Simulation summary

Task: estimate the r²SCAN result for orthorhombic Ni3Pt2 (Fdd2).
Answer: magnetisation 0.59 T and spin polarisation at Fermi level -74 %

Task: estimate the r2SCAN+U result for monoclinic LiMnF4 (P2_1/c).
Answer: bulk over shear modulus 1.92, longitudinal sound speed 5.55 km/s, transverse sound speed 3.07 km/s, mean sound speed 3.43 km/s, Debye temperature 460 K and minimum lattice thermal conductivity 1.3 W/(m K)

Q: What does r2SCAN+rVV10 give for C7H7NO6Sr (P-1)?
A: The mean Bader basin volume (Sr) is 16.8 Å³, the mean Bader basin volume (C) is 8.7 Å³, the mean Bader basin volume (O) is 16.9 Å³, the mean Bader basin volume (N) is 15.7 Å³ and the mean Bader basin volume (H) is 3.3 Å³.

Q: What does r2SCAN+rVV10 give for monoclinic HgSb2Se2Cl2 (C2/m)?
A: The formation energy is -0.52 eV per atom.